Computed values

* K2SrTc2O5F2 (I4/mmm, #139): hybrid DFT (HSE06) mean atomic volume 13.8 Å3/atom
* Fe3GaO6 (Cm, #8): r2SCAN+U formation energy per atom -1.79 eV/atom
* Th3Mo2Os5 (R-3m, #166): DFT (r2SCAN) mean atomic volume 19.2 Å3/atom
* Mn11W3N14 (C2, #5), (1 0 0) surface plane: DFT (r2SCAN) E_vac − EF 4.27 eV
* Na2TeO3 (P21/c), (012) surface: DFT (r2SCAN) surface energy γ 0.30 J/m^2
* Nb2SiO7 (C2, #5): r2SCAN+rVV10 mass density 4.45 g cm⁻³, decomposition energy (negative if stable) 11 meV/atom, cohesive energy per atom 6.79 eV/atom
* Th2BTe (R-3m, #166): r2SCAN+rVV10 mass density 9.40 g cm⁻³, decomposition energy (negative if stable) -5 meV/atom, cohesive energy per atom 6.23 eV/atom, DOS at EF 0.54 per eV per atom
* wurtzite HgSe (P63mc), (10-10) surface: r2SCAN+rVV10 ionization potential (IP) 5.49 eV; vs experiment: HgSe (F-43m): ionisation energy 5.8 eV (photoelectric threshold)